Calculated properties

With PBEsol+D3(BJ), we obtain for the (100) surface of CdZnO2 (Pmn21) (5.1 Å film) an EA of 4.6 eV. With r²SCAN, we obtain for a Ge_Al center in monoclinic NiAlF5 (#12) (substituted fraction x = 1/4) (remark: doubtful: the moment doesn't fit the electron count, so bands are partly filled on this k-mesh) a total spin magnetic moment of the cell of 0.613 Bohr magnetons and a max. atomic spin moment ms of 1.765 Bohr magnetons. In the lab, HfO2 (phase not stated) shows an electron affinity of 2.7 eV. Calculations on the (001) surface plane of cotunnite HfO2 (#62) (13.0 Å thick) with GGA-PBE yield an EA of 4.1 eV. With GGA-PBEsol, we obtain for rhombohedral ScZnInO4 (#160) a reciprocal of the direction-averaged inverse hole effective mass of 1.901 m_e, a Voigt–Reuss–Hill shear modulus of 53.65 GPa, a Young's modulus (Voigt–Reuss–Hill average) of 144.4 GPa, an elastic constant C11 of 249.3 GPa and an elastic constant C12 of 155.4 GPa. Calculations on a neutral V_O center (site 3 of 6) in rhombohedral Mg3GaAlO6 (#160) (44-site supercell) with r2SCAN+D3(BJ) yield a theoretical largest energy gap near the Fermi level of 2.070 eV and a theoretical energy gap between occupied and unoccupied states of 2.070 eV. With r²SCAN, we obtain for the (010) surface plane of orthorhombic MgPbS2 (#59) (8.5 Å thick) an E_surf of 0.3 J m-2. Calculations on the (11-20) surface plane of trigonal ordered Ga0.5Al0.5P (#156) (5.8 Å thick) with r²SCAN yield an E_surf of 0.9 J m-2. In experiments on SiC (P63mc), a = 3.081, c = 5.039 Å (α, wurtzite). With GGA-PBEsol, we obtain for 2H-SiC (P63mc) a unit-cell parameter a of 3.078 Å and a c-axis length of 5.051 Å. With MACE-MPA-0 (machine-learned potential), we obtain for PtPd2Ni3Si3 (Amm2) a formation energy per atom of -0.6 eV atom⁻¹. With GGA-PBE, we obtain for a neutral V_Hf center (site 1 of 2) in rhombohedral ordered Hf0.75Ti0.25C (#166) (32-site supercell) an avg. 1NN radial relaxation around the defect (+ outward, − inward) of 0.079 Å and a max. displacement of host atoms of 0.087 Å. Calculations on the (001) surface plane of orthorhombic FeB (#62) (4.0 Å thick) with GGA-PBEsol yield a near-Fermi-level density of states (DOS, window half-width ≈ 0.2 eV) of 0.412 states/eV per atom, a spin polarization near EF of -34.32 % and a max. atomic spin moment ms of 2.312 Bohr magnetons. Calculations on the (10-10) surface plane of rhombohedral Zr2CN (#166) (3.8 Å thick) with GGA-PBE (remark: doubtful: it includes the strain energy of another functional's geometry) yield an E_surf of 2.5 J m-2. With rev-vdW-DF2, we obtain for a 2D sheet of tetragonal Pt3Te2 (#139) (2L) an electron work function of 3.4 eV. With r2SCAN+D3(BJ), we obtain for a 2D sheet of orthorhombic VOCl (#59) (1 ML) an EA of 5.5 eV. With PBE+D3, we obtain for a Si_Ga center (site 4 of 4) in trigonal ordered GaSe0.5S0.5 (#156) (substituted fraction x = 1/16) (remark: doubtful: it includes the strain energy of another functional's geometry) an energy of substitution of 1.6 eV. With GGA-PBE, we obtain for an Al_Mg center in cubic perovskite KMgF3 (substituted fraction x = 1/7) an energy of substitution of 3.6 eV. In experiments on CdCr2Se4 (spinel, Fd-3m), the band gap is 1.32 eV. With B3LYP, we obtain for tetragonal CdCr2Se4 (#141) a theoretical largest energy gap near the Fermi level of 1.625 eV, a theoretical energy gap between occupied and unoccupied states of 1.625 eV and a max. atomic spin moment ms of 3.066 Bohr magnetons. With GGA-PBEsol, we obtain for a thin (100)-oriented layer of PdNiGe2 (slab thickness of about 9 Å, indexed in the ordered cell, Ni atoms nearest the surface replaced with Pt) a near-Fermi-level density of states (DOS, window half-width ≈ 0.2 eV) of 0.451 states/eV per atom. With GGA-PBE, we obtain for a Mo_Hf center (site 2 of 2) in rhombohedral ordered Hf0.75Zr0.25C (#166) (substituted fraction x = 1/12) a near-Fermi-level density of states (DOS, window half-width ≈ 0.4 eV) of 0.204 states/eV per atom. With rVV10, we obtain for a 2D sheet of hexagonal WSeTe (#186) (2L) a theoretical energy band gap of 0.7 eV. With optB86b-vdW, we obtain for tetragonal CdIn2Se4 (#121) (remark: doubtful: it includes the strain energy of another functional's geometry) a formation energy per atom of -0.5 eV atom⁻¹. With vdW-DF-cx, we obtain for the (100) surface plane of O'3-NaNiO2 (#12) (10.0 Å thick) (remark: doubtful) a near-Fermi-level density of states (DOS, window half-width ≈ 0.2 eV) of 0.234 states/eV per atom and a spin polarization near EF of -42.66 %. With HSE06@PBE, we obtain for the (100) surface plane of orthorhombic InAl2PAs2 (#44) (8.2 Å thick) an E_vac − E_VBM of 5.7 eV. Calculations on triclinic ordered Sb2Se1.25S0.25Te1.5 (#1) with PBE+D3(BJ) yield a volume per atom of 29 Å^3/atom.